DFT results

[MACE-MPA-0 (machine-learned potential)] Rh2Ni in Pmmn: ΔEf = 0.04 eV atom⁻¹
[hybrid DFT (HSE06)] YScO3 (yttrium scandate) in R-3, (10-11) face, 18.2 Å slab: surface energy σ = 1.74 J m⁻²
[GAM] WIr in P4/mmm, (1 1 0) face, 5.8 Å slab: surface energy σ = 3.91 J m⁻²
[PBEsol+DMFT] Ru4Co5 in I4/mmm: highest long-lived on-site d-electron moment in the paramagnetic (PM) phase = 0.377 Bohr magnetons, maximum short-time (τ = 0) d-shell moment = 1.564 Bohr magnetons, quasiparticle mass enhancement 1/Z = 1.579
[AM05] Sn2SiGe in P63mc (remark: doubtful: it includes the strain energy of another functional's geometry): mixing energy relative to SnGe and SnSi in the P63/mmc structure = 6.183 meV/atom
[hybrid DFT (HSE06)] AgZnGaSe3 in Cm, (010) surface, 4.0 Å film: surface energy σ = 0.22 J m⁻²
[DFT (r2SCAN)] LuCuO3 in Pnma, S substituting for O (next to 2 Cu), 1 in 24: unit-cell edge length a = 6.091 angstrom, b-axis lattice constant = 7.008 angstrom, c = 5.211 angstrom, average distance from the impurity site to the 2 nearest atoms = 2.102 angstrom, ΔV_atom/V_atom = 2.879 %
[HSE12] Sc2Ni3Si in P63/mmc, (10-10) surface, 4.3 Å film: work function Φ = 3.48 eV
[PET-OMat-S (machine-learned potential)] ordered Sr0.5Ca0.5Si0.25Ge0.75N in Pm: ΔEf = -0.68 eV atom⁻¹
[hybrid DFT (HSE06)] Sr2Rh3Sb4 in Fmmm, (1 1 0) face, 10.3 Å slab: work function Φ = 3.70 eV
[DFT (r2SCAN)] PrGeSi in Imma (remark: doubtful: it relaxed to a cell whose proportions differ from the given one's by over 8%): ΔEf = -0.78 eV atom⁻¹
[DFT (PBEsol)] Mg2CdY3PtCu2 in Amm2: ΔEf = -0.45 eV atom⁻¹
[DFT (PBEsol)] VPd6Cu5 in Cmmm, (0 1 0) face, 17.5 Å slab: work function Φ = 4.80 eV
[DFT (PBEsol)] In4Al2NP5 in Pm, Si_P defect (site 4 of 5), 1 out of 10: substitution energy = 1.75 eV
[DFT-LDA] NaCl-type magnesium selenide, Ta_Mg defect, 1 out of 27 (remark: doubtful: the moment doesn't fit the electron count, so bands are partly filled on this k-mesh): total spin magnetic moment of the cell = 2.6 Bohr magnetons, highest spin magnetic moment among all atomic sites = 1.424 Bohr magnetons
[r²SCAN+D3(BJ)] Ta4MoSi3C8 in P3m1, N_C defect (site 4 of 8), 1 out of 24: average DOS within approximately ±0.4 eV of the Fermi level = 0.412 states/eV per atom
[B3PW91] In2ZrSe3 in P21/m, S_Se defect (3-fold site), 1 out of 12: computed maximum bandgap in the neighbourhood of the Fermi energy = 0.689 eV, computed electronic gap between occupied and empty levels = 0.689 eV
[DFT (PBEsol)] La2Hf2O5Se2 in I4/mmm, (1 0 1) face, 8.0 Å slab: surface energy σ = 0.93 J m⁻²
[hybrid DFT (HSE06)] MgNiIn in Pnma, (1 0 0) face, 17.0 Å slab: computed band-gap energy = 0.00 eV
[DFT-LDA] TaSi2 (tantalum disilicide) in P3212, Co_Si defect, 1 out of 18: average DOS within approximately ±0.4 eV of the Fermi level = 0.406 states/eV per atom, spin polarisation near the Fermi level = -2.94 %, total spin magnetic moment of the cell = 0.227 Bohr magnetons, highest spin magnetic moment among all atomic sites = 0.187 Bohr magnetons
[SOGGA] Y2PtSi3 in P6/mmm, Al substituting for Pt, 1 in 4: average DOS within approximately ±0.4 eV of the Fermi level = 0.311 states/eV per atom
[BEEF-vdW] W3VS5Se3 in P3m1, Vac_Se^0 defect (site 1 of 3), supercell size: 36 atoms: average DOS within approximately ±0.4 eV of the Fermi level = 0.175 states/eV per atom, spin polarisation near the Fermi level = -9.57 %, total spin magnetic moment of the cell = 0.979 Bohr magnetons, highest spin magnetic moment among all atomic sites = 0.310 Bohr magnetons
[PBEsol+D3] ordered In0.5Al0.5Sb in R3m, (11-20) face, 9.0 Å slab: EA = 3.80 eV
[r²SCANh] ordered CdS0.25Te0.75 in Amm2: computed maximum bandgap in the neighbourhood of the Fermi energy = 1.147 eV, computed electronic gap between occupied and empty levels = 1.147 eV
[DFT (PBEsol)] Mg3Cd3S4Te2 in Cm, Mg_i^0 defect, supercell size: 36 atoms (remark: doubtful): total spin magnetic moment of the cell = 0.248 Bohr magnetons, highest spin magnetic moment among all atomic sites = 0.063 Bohr magnetons
[rev-vdW-DF2] GeSSe in P21/c: electron effective mass m* = 0.53 m_e
[DFT (PBEsol)] Zr4RuRh3 in Amm2: average DOS within approximately ±0.4 eV of the Fermi level = 0.507 states/eV per atom, highest Γ-point phonon frequency of the simulation cell = 234.2 1/cm
[r²SCAN+rVV10] K3Ta2FeO9 in P-3m1, Fe_Ta^0 defect, supercell size: 30 atoms: total spin magnetic moment of the cell = 13 Bohr magnetons, highest spin magnetic moment among all atomic sites = 3.799 Bohr magnetons
[DFT (PBEsol)] BaSrTiNbO6 in F-43m, Sc substituting for Sr, 1 in 4: unit-cell edge length a = 7.985 angstrom, ΔV_atom/V_atom = 0.068 %
[r²SCAN+rVV10] In2SiS2Se in P-1, nanosheet, 2 monolayers: cleaving energy = 0.41 J m⁻²
[hybrid DFT (HSE06)] TlHF2 in I4/mcm, (1 0 0) face, 8.8 Å slab: EA = 2.75 eV
[DFT (r2SCAN)] Ga3Al3AsSb5 in Pm, V_Ga^0 defect (site 3 of 3), relative to the pure elements, supercell of 24 atoms (remark: doubtful): defect formation enthalpy ΔHf = 2.51 eV